DFT results

formula  space group  case  functional  remark  result
bixbyite In2O3  Ia-3  Sn on In's site next to a vacancy of In, on the In site with 6 O neighbours at a mean 2.18 Å and the In site with 6 O neighbours at a mean 2.19 Å, net spin 1 μB at charge +1 and 0 μB at charge 0  DD-r2SCAN  one charge is never the lowest (negative U); such values missed their lab check  vertical optical ionization energy, electron to the conduction band, initial charge state 0 2.67 eV
beta-Ga₂O₃  -  aluminum–vacancy complex (Al_Ga–Vac_O), 6 O around the Ga site (mean 2.00 Å) and 4 Ga around the O site (mean 2.01 Å), M = 0 μ_B for charge +2, 1 μ_B for charge +1, charge +1 in its metastable form  HSE06  one charge is never the lowest (negative U); it has rearranged away from the named sites; the pair isn't bound at some charges; such energies were too low in their lab check  vertical optical ionization energy, electron to the conduction band, initial charge state +1 1.34 eV